Compound; System; Theory; Remark; Stable charge state at the a-In3GaZn2O8 VBM [e]
V_O with added N near the a-HfO2/a-In3GaZn2O8 interface; 6.4 Å into the amorphous In3GaZn2O8 from interface 1; HISS; "one site in one model; shallow levels aren't counted; the defect moves or rebonds away from this site; includes a wider rearrangement of the stack; a more oxidized form may be more stable; its depth differs with its charge"; 5